Simulation summary

monoclinic Sc4O (C2/c), vanadium substituting for scandium (14-fold site), 1 in 24
functional: r²SCAN
unit-cell edge length a: 6.401 Å
b-axis length: 11.37 Å
c: 5.248 Å
⟨d⟩ from the doped site to its 2 NNs: 2.156 Å
per-atom volume change ΔV/V0: -1.592 %

cubic Nb3Ni (Pm-3n), cobalt substituting for nickel (CoNi), 1 in 8
functional: HSE06
ΔE_sub: 0.62 eV

hexagonal AuCu3 (P6_3/mmc)
functional: HISS
density of states within about 0.4 eV of the Fermi energy: 0.237 states/eV per atom

Nb2Cu3Al (P63/mmc), (10-10) surface, 8.5 Å film
functional: HSE12s
net magnetization: 0.05 μB/atom